{"compound": "C11b Hf₂Cu(001) surface", "system": "thickness t = 5.6 Å", "method": "WC", "remark": "doubtful: it includes the strain energy of another functional's geometry", "surface energy [J/m2]": 2.62}
{"compound": "monoclinic Zn₃SSeTe", "space_group": "Cm", "method": "PBE+D3(BJ)", "remark": "doubtful: it includes the strain energy of another functional's geometry", "formation energy [eV/atom]": -0.60}
{"compound": "monoclinic ordered In₀.₆Ga₀.₄Sb", "space_group": "C2", "method": "SevenNet-0+D3(BJ) (machine-learned potential)", "lowest optical phonon at the zone centre (negative if imaginary) [cm⁻¹]": 45.83}
{"compound": "orthorhombic TlGaAlP₃", "space_group": "Imm2", "method": "r2SCAN+D3(BJ)", "calculated smallest direct gap [eV]": 1.085}
{"compound": "hexagonal CoAg₂Sn₂(112̄0) surface", "space_group": "P6̄m2", "system": "thickness t = 8.8 Å", "method": "PBEsol", "density of states within about 0.2 eV of the Fermi level [states/eV per atom]": 0.637}
{"compound": "hexagonal TiAl", "space_group": "P6̄m2", "system": "tungsten dopant on a titanium site, 1-in-18 replacement", "method": "PBE", "remark": "doubtful: it includes the strain energy of another functional's geometry", "substitution energy [eV]": 0.22}
{"compound": "CdSe", "system": "(101̄0)-cut slab, approx. thickness 15 Å, Te instead of the outermost Se", "method": "PBE", "ionization energy [eV]": 5.08}
{"compound": "NbSi2", "space_group": "P3212", "system": "neutral Nb vacancy, 27-atom cell", "method": "r²SCAN", "remark": "doubtful: the average over energy may be far from the value at the Fermi level itself, and can even change the other way", "density of states within about 0.4 eV of the Fermi level [states/eV per atom]": 0.307}
{"compound": "rhombohedral HgGeSb₂(112̄0) surface", "space_group": "R3m", "system": "thickness t = 9.0 Å", "method": "PBEsol", "remark": "doubtful", "work function [eV]": 4.45}
{"compound": "tetragonal K₂MgH₂F₂", "space_group": "I4/mmm", "method": "PBEsol", "calculated band gap [eV]": 4.54}
{"compound": "CoNi2Si6", "space_group": "P-3m1", "system": "In substituting for Si (next to 4 Ni), 16.7% In", "method": "PBE", "density of states within about 0.4 eV of the Fermi level [states/eV per atom]": 0.288}
{"compound": "orthorhombic PtPdGeSi(100) surface", "space_group": "Pmn2₁", "system": "thickness t = 7.1 Å", "method": "PBEsol", "work function [eV]": 4.77}